Computed values

Formula; Symmetry; System; Method; Remark; Result
TlSe-type GaInTe₂ (100); I4/mcm, tetragonal; 4.1 Å thick; r2SCAN meta-GGA; -; VBM depth below vacuum 5.24 eV
MoW₃V₃; P-1, triclinic; Re_Mo, substitution level 1/4; GGA-PBEsol; -; near-Fermi-level density of states (DOS, window half-width ≈ 0.4 eV) 0.679 states/eV per atom
LuYCl₆; Fm-3m, cubic; -; GGA-PBEsol; doubtful; CBM effective mass 0.64 m0
Cu₇SrO₁₂; Im-3, cubic; Fe_Cu (4-fold site), substitution level 1/14; HSE06 hybrid DFT; doubtful: it includes the strain energy of another functional's geometry; energy of substitution -6.34 eV
In₂AuNi₂ (100); P4/mbm, tetragonal; 13.7 Å thick; BEEF-vdW; -; calculated band gap 0.00 eV
TlCr5Se8; P-1; V substituting for Cr (site 1 of 3), 1 in 10; HSE06 hybrid DFT; -; "calculated width of the largest electronic gap close to E_F 1.036 eV; calculated electronic gap between occupied and empty levels 1.036 eV; total magnetic moment per cell 29 μB; maximum site-projected spin moment 3.166 μB"
Cd₃Se₂Te (010); Imm2, orthorhombic; 19.8 Å thick; HSE06 hybrid DFT; -; "average distance from each atom to its closest neighbor 2.663 Å; film thickness t from the outermost nuclear positions 18.14 Å; shortest interatomic distance d_min 2.598 Å"
Cu3Zn; P63/mmc; Al substituting for Zn, 1 in 6; BEEF-vdW; doubtful: it includes the strain energy of another functional's geometry; energy of substitution -0.51 eV
Li2HgSiSe4; I-42m; (100) surface, 14.3 Å film; HSE12; -; calculated band gap 1.97 eV
InCuSiTe₄; I-4, tetragonal; -; GAM; -; "calculated width of the largest electronic gap close to E_F 1.179 eV; calculated electronic gap between occupied and empty levels 1.179 eV"
YZn2Ga; -; (10-10) film, about 7 Å thick (on the ordered crystal's own axes), with La for the outermost Y; WC; -; near-Fermi-level density of states (DOS, window half-width ≈ 0.2 eV) 0.529 states/eV per atom
TiHfSe₂Te₂; P-3m1, trigonal; v_Te[0], supercell size: 54 atoms, reference: pure elements; DFT-LDA; doubtful: it includes the strain energy of another functional's geometry; formation enthalpy 2.91 eV